Simulation summary

Formula; Space group; System; Method; Remark; Result
NbW2MoCo8; P3m1; neutral Mo-on-W antisite (next to 12 Co, 1 Mo and 3 W), 36-atom cell, from the pure elements; r²SCAN; -; ΔEf 0.0 eV
BaNi3Ga2; P-1; rubidium-on-barium substitution, 1 in 4; PBEsol; -; average DOS within approximately ±0.4 eV of the Fermi level 0.690 states/eV per atom
K2NaPb2Cl8; P-1; -; PBEsol; doubtful: it relaxed to a cell whose proportions differ from the given one's by over 8%; "average DOS within approximately ±0.4 eV of the Fermi level 0.303 states/eV per atom; E_mix (ref. K3Pb2Cl8 and Na3Pb2Cl8, both P-1) -3.563 meV atom⁻¹"
ZrPd2Si2; I4/mmm; arsenic-on-silicon substitution, 1 in 10; PBEsol; -; substitution energy E_sub 0.7 eV